Formula, Case, Theory, Remark, "Minimum migration barrier over directions, relative to the bulk value [eV]", "Migration barrier in the easiest direction minus the bulk's, plus the segregation energy [eV]"
diffusion of the pair of substitutional S and a vacancy on Ru sites along the coincidence interface of RuAl(110) with Ti(0001), "matched at 10:18 surface cells, rotated by 5.3°, Ti strained by -2.2% and -4.2%", r²SCAN, "this method missed its lab check; an idealized interface; metastable, as the host can rebuild around the defect; a path might leave an antisite behind; the defect's lowest form includes an antisite, and might come apart", 1.36, 0.30
diffusion of the interstitial B along the Σ5 (310)[001] symmetric tilt grain boundary in fluorite CoSi2, -, r²SCAN, "not checked against measurements; a path might leave an antisite behind; the defect's lowest form includes an antisite, and might come apart; some host atoms leave their sites in the lowest form", -0.66, -1.74
diffusion of the pair of substitutional P and a vacancy on Ni sites along the (011) twin boundary in MnP-type NiSi, -, GGA-PBEsol, "not checked against measurements; a path might leave an antisite behind; the defect's lowest form includes an antisite, and might come apart", -0.36, -0.87